First-principles data

thermal Ir ALD on Ir(211) using (MeCp)Ir(COD) followed by O2, doses: 10 Pa for 2 s then 100 Pa for 10 s, with 5 s purges, cod: 1,5-cyclooctadiene / a mean-field microkinetic model on rev-vdW-DF2 (worse than guessing on published processes) (remark: this model missed its lab check; every site acts as a step edge in the model; the precursor already loosens a ligand as it lands; the model has no sink for the precursor's carbon, so any that stays limits growth; rests on which adsorbates are assumed to crowd each other; the precursor may go on decomposing, so the real window may end far lower; the film may be impure; the window has gaps) / lower bound of the atomic layer deposition temperature window, scanned over 50–400 °C 175 °C
thermal ALD of Ru on Ru(0001) from Ru(C6H6)(tmm), then CH3CH2I, then H2, doses: 10 Pa for 2 s then 100 Pa for 10 s then 100 Pa for 10 s, with 5 s purges, tmm: trimethylenemethane / a mean-field microkinetic model on r²SCAN+rVV10//rev-vdW-DF2 (worse than guessing on published processes) (remark: this model missed its lab check; the model has no sink for the precursor's carbon, so any that stays limits growth) / lower bound of the atomic layer deposition temperature window, scanned over 50–400 °C 325 °C
thermal ALD of Rh on Rh(111) from Rh(acac)(cod), then O2, then NH3, doses: 10 Pa for 2 s then 100 Pa for 10 s then 100 Pa for 10 s, with 5 s purges, acac: acetylacetonate, cod: 1,5-cyclooctadiene / a mean-field microkinetic model on optB88-vdW//rev-vdW-DF2 (worse than guessing on published processes) (remark: this model missed its lab check; the model has no sink for the precursor's carbon, so any that stays limits growth) / lower bound of the atomic layer deposition temperature window, scanned over 50–400 °C 200 °C